Calculated properties

Formula & System & Theory & Remark & Result \\
\hline
cleavage of the Si–O bond by H$_{3}$PO$_{4}$ in water for the SiF$_{3}$-OSi(OH)$_{3}$ cluster model of SiO$_{2}$ & associative path, 1 extra explicit water, 1 M etchant & r²SCAN-D4/SMD//B3LYP-D4 & this method missed its lab check; the change with temperature is unreliable & log10 of the per-bond transition state theory rate in s⁻¹ at 80 °C in 1 M etchant 5.1; log10 of the per-bond transition state theory rate in s⁻¹ at 160 °C in 1 M etchant 4.6 \\
thermal-mode ALD Pt on Pt(111) (precursor: PtF$_{6}$, co-reactant: (CH$_{3}$)$_{3}$CNH$_{2}$) & doses: 10 Pa for 2 s then 100 Pa for 10 s, with 5 s purges & a mean-field microkinetic model on optB88-vdW//rev-vdW-DF2 (worse than guessing on published processes) & this model missed its lab check; no growth of Pt, with solid C favoured; that may be false, as this functional puts deposition too far uphill & net GPC (Pt, 300 °C) 0.00 atoms/nm² \\